Formula & Case & Theory & Remark & p-orbital spin population in the atom's PAW sphere [electrons] \\
\hline
α-Al$_{2}$O$_{3}$ & Ru$_{Al}$, charge -2, spin 1/2, about C1 symmetry, nucleus: O with 4 Al at 1.84 to 2.02 Å, 4.77 Å from the atom with the most spin & HSE06 & this charge is never the stable one & 0.003 \\